First-principles data

Compound & Case & Method & Remark & Result \\
\hline
amorphous In-Ga-O with In:Ga = 1:2 & In atom (neighbours O at 2.11, 2.13, 2.25, 2.26, 2.27 and 2.50 Å; nearest metal Ga at 3.10 Å; 4.33 Å from the defect) at an O vacancy holding one H (charge 0; as H on metal; the missing O was bonded to 4 Ga; nearest metals Ga at 1.7 Å, Ga at 2.0 Å, Ga at 2.1 Å, Ga at 2.1 Å and Ga at 3.3 Å) & HSE06 on r²SCAN geometries & a learned potential made the glass; this form is never the stable one in HSE06 & s-orbital spin population in the atom's PAW sphere 0.006 electrons; p-orbital spin population in the atom's PAW sphere 0.003 electrons; d-projected spin population within the atomic PAW sphere 0.001 electrons \\
amorphous In-Ga-Zn-O (In:Ga:Zn = 1:2:1) & O atom (neighbours Ga at 1.85 Å (which has 3 O), Ga at 1.91 Å (4 O), Ga at 2.04 Å (5 O); 2.05 Å from the defect) at an O vacancy with one H 2.0 Å away (charge 0; as H on metal; the missing O was bonded to 2 Ga and 1 Zn; the metals nearest to the vacant site are Ga at 1.6 Å, Zn at 2.1 Å, Ga at 2.3 Å, Ga at 3.1 Å and Zn at 3.1 Å) & HSE06 on r²SCAN geometries & a learned potential made the glass; this form is never the stable one in HSE06 & s-orbital spin population in the atom's PAW sphere 0.004 electrons; p-orbital spin population in the atom's PAW sphere 0.040 electrons \\
amorphous In-Ga-Zn-O (In:Ga:Zn = 1:4:1) & H atom (neighbours Ga at 1.66 Å (which has 3 O), Ga at 1.84 Å (4 O); nearest O at 2.69 and 2.72 Å) at an O vacancy holding one H (charge 0; as H on metal; the missing O was bonded to 1 In and 2 Ga; nearest metals Ga at 1.7 Å, Ga at 2.1 Å, In at 3.0 Å, Ga at 3.2 Å and Ga at 3.3 Å) & r²SCAN & a learned potential made the glass; it may ionize in a larger cell; this form is never the stable one in HSE06 & s-orbital spin population in the atom's PAW sphere 0.002 electrons \\
amorphous In-Ga oxide (In:Ga = 1:1) & In atom (neighbours O at 2.09, 2.10, 2.14, 2.21 and 2.30 Å; nearest metal Ga at 3.13 Å; 2.06 Å from the defect) at an O vacancy (charge +1; the missing O was bonded to 1 In and 2 Ga; nearest metals Ga at 1.6 Å, In at 2.1 Å, Ga at 2.8 Å, In at 3.4 Å and Ga at 3.5 Å) & HSE06 on r²SCAN geometries & a learned potential made the glass & s-orbital spin population in the atom's PAW sphere 0.034 electrons; p-orbital spin population in the atom's PAW sphere 0.031 electrons; d-projected spin population within the atomic PAW sphere 0.013 electrons \\
amorphous In-Ga-Zn oxide (In:Ga:Zn = 2:3:1) & In atom (neighbours O at 2.07, 2.08, 2.11, 2.14 and 2.19 Å; nearest metal Ga at 3.14 Å; 5.97 Å from the defect) at an O vacancy with one H 6.0 Å away (charge 0; as H on metal; the missing O was bonded to 1 In and 2 Ga; the metals nearest to the vacant site are In at 2.0 Å, Zn at 2.2 Å, Ga at 2.5 Å, Ga at 3.0 Å and In at 3.1 Å) & LAK on r²SCAN geometries & a learned potential made the glass; this form is never the stable one in HSE06 & s-orbital spin population in the atom's PAW sphere 0.001 electrons; p-orbital spin population in the atom's PAW sphere -0.002 electrons; d-projected spin population within the atomic PAW sphere -0.001 electrons \\
amorphous Ga-Zn oxide (Ga:Zn = 2:1) & Zn atom (neighbours O at 1.88, 1.93 and 1.94 Å; nearest metal Ga at 2.84 Å; 2.52 Å from the defect) at an O vacancy (charge +1; the missing O was bonded to 2 Ga and 1 Zn; nearest metals Ga at 1.9 Å, Zn at 2.5 Å, Zn at 2.9 Å, Ga at 3.2 Å and Ga at 3.5 Å) & r²SCAN & a learned potential made the glass; this form is never the stable one in HSE06 & s-orbital spin population in the atom's PAW sphere 0.006 electrons; p-orbital spin population in the atom's PAW sphere 0.007 electrons; d-projected spin population within the atomic PAW sphere 0.009 electrons \\
a-InGaZnO4 at a low density of 4.75 g/cm³ & Ga atom (neighbours O at 1.89, 1.89 and 1.91 Å; H at 1.56 Å; nearest metal Ga at 2.78 Å; 1.56 Å from the defect) at an O vacancy holding one H (charge 0; as H on metal; the missing O was bonded to 1 Ga and 2 Zn; nearest metals Ga at 1.7 Å, Zn at 2.8 Å, Zn at 2.8 Å, In at 3.0 Å and In at 3.6 Å) & r²SCAN & a learned potential made the glass; this form is never the stable one in HSE06 & s-orbital spin population in the atom's PAW sphere 0.001 electrons; p-orbital spin population in the atom's PAW sphere 0.002 electrons; d-projected spin population within the atomic PAW sphere 0.001 electrons \\
amorphous In-Ga-Zn-O (In:Ga:Zn = 2:1:1) & H atom (neighbours Ga at 1.63 Å (which has 4 O), Zn at 1.91 Å (4 O); nearest O at 2.35 and 2.44 Å) at an O vacancy with one H 3.2 Å away (charge 0; as H on metal; the missing O was bonded to 2 Ga and 1 Zn; the metals nearest to the vacant site are Ga at 1.8 Å, In at 1.9 Å, Zn at 1.9 Å, Ga at 3.2 Å and Ga at 3.3 Å) & HSE06 on r²SCAN geometries & a learned potential made the glass; this form is never the stable one in HSE06 & s-orbital spin population in the atom's PAW sphere 0.002 electrons \\
amorphous Ga-Zn-O with Ga:Zn = 1:5 & Ga atom (neighbours O at 1.84, 1.89 and 1.91 Å; nearest metal Ga at 2.76 Å; 1.7 Å from the defect) with the most spin in its sphere at an O vacancy (charge +1; the missing O was bonded to 1 Ga and 3 Zn; nearest metals Ga at 1.7 Å, Zn at 2.0 Å, Zn at 2.6 Å, Zn at 2.8 Å and Ga at 3.2 Å) & LAK on r²SCAN geometries & a learned potential made the glass; this form is never the stable one in HSE06 & s-orbital spin population in the atom's PAW sphere 0.106 electrons; p-orbital spin population in the atom's PAW sphere 0.112 electrons; d-projected spin population within the atomic PAW sphere 0.004 electrons \\
amorphous In-Ga-Zn-O (In:Ga:Zn = 3:1:2) & O atom (neighbours Ga at 1.83 Å (which has 4 O), In at 2.06 Å (6 O), In at 2.13 Å (4 O); 3.26 Å from the defect) at an O vacancy with one H 2.7 Å away (charge 0; as H on metal; the missing O was bonded to 1 In, 1 Ga and 2 Zn; the metals nearest to the vacant site are Ga at 1.7 Å, In at 2.0 Å, Zn at 2.8 Å, Zn at 3.0 Å and Zn at 3.0 Å) & LAK on r²SCAN geometries & a learned potential made the glass; it may ionize in a larger cell; this form is never the stable one in HSE06 & s-orbital spin population in the atom's PAW sphere 0.005 electrons; p-orbital spin population in the atom's PAW sphere 0.041 electrons \\
amorphous In-Ga-Zn-O (In:Ga:Zn = 1:1:2) & In atom (neighbours O at 2.11, 2.12, 2.16 and 2.21 Å; H at 1.92 Å; nearest metal Zn at 2.99 Å; 1.92 Å from the defect) at an O vacancy holding one H (charge 0; as H on metal; the missing O was bonded to 1 In, 1 Ga and 1 Zn; nearest metals In at 2.0 Å, Zn at 2.2 Å, Ga at 2.4 Å, Zn at 3.1 Å and Zn at 3.2 Å) & r²SCAN & a learned potential made the glass; it may ionize in a larger cell; this form is never the stable one in HSE06 & s-orbital spin population in the atom's PAW sphere 0.052 electrons; p-orbital spin population in the atom's PAW sphere 0.030 electrons; d-projected spin population within the atomic PAW sphere 0.005 electrons \\
amorphous Ga-Zn oxide (Ga:Zn = 5:1) & Ga atom (neighbours O at 1.88, 1.92, 1.96 and 1.97 Å; H at 1.68 Å; nearest metal Zn at 2.78 Å; 1.68 Å from the defect) at an O vacancy with one H 2.3 Å away (charge 0; as H on metal; the missing O was bonded to 3 Ga; the metals nearest to the vacant site are Ga at 1.8 Å, Ga at 2.0 Å, Ga at 2.2 Å, Ga at 3.1 Å and Zn at 3.4 Å) & LAK on r²SCAN geometries & a learned potential made the glass; this form is never the stable one in HSE06 & s-orbital spin population in the atom's PAW sphere -0.003 electrons; p-orbital spin population in the atom's PAW sphere 0.001 electrons; d-projected spin population within the atomic PAW sphere 0.006 electrons \\
amorphous In-Ga-Zn-O (In:Ga:Zn = 2:1:3) & O atom (neighbours Zn at 1.94 Å (which has 4 O), Zn at 2.00 Å (4 O), In at 2.11 Å (5 O), In at 2.44 Å (4 O); 3.03 Å from the defect) at an O vacancy with one H 3.0 Å away (charge 0; as H on metal; the missing O was bonded to 2 In and 2 Zn; the metals nearest to the vacant site are In at 1.8 Å, Zn at 2.1 Å, Zn at 2.1 Å, Zn at 2.5 Å and Zn at 3.4 Å) & r²SCAN & a learned potential made the glass; the structure isn't a minimum in HSE06; this form is never the stable one in HSE06 & s-orbital spin population in the atom's PAW sphere 0.005 electrons; p-orbital spin population in the atom's PAW sphere 0.056 electrons \\
amorphous In-Zn-O with In:Zn = 5:1 & H atom (neighbours Zn at 1.75 Å (which has 3 O), In at 2.20 Å (4 O); nearest O at 2.38 and 2.74 Å) at interstitial H (charge 0; as H on metal; nearest metals Zn at 1.8 Å, In at 2.2 Å, In at 2.8 Å, In at 3.0 Å and Zn at 3.1 Å) & r²SCAN & a learned potential made the glass; the structure isn't a minimum in HSE06; this form is never the stable one in HSE06 & s-orbital spin population in the atom's PAW sphere 0.190 electrons \\
amorphous In-Ga-Zn oxide (In:Ga:Zn = 10:1:1) & In atom (neighbours O at 2.06, 2.07, 2.20 and 2.24 Å; nearest metal In at 2.98 Å; 1.99 Å from the defect) at an O vacancy holding one H (charge 0; as H on metal; the missing O was bonded to 4 In; nearest metals In at 1.9 Å, In at 2.0 Å, In at 2.5 Å, In at 2.9 Å and In at 4.1 Å) & HSE06 on r²SCAN geometries & a learned potential made the glass; it may ionize in a larger cell; this form is never the stable one in HSE06 & s-orbital spin population in the atom's PAW sphere 0.062 electrons; p-orbital spin population in the atom's PAW sphere 0.043 electrons; d-projected spin population within the atomic PAW sphere 0.009 electrons \\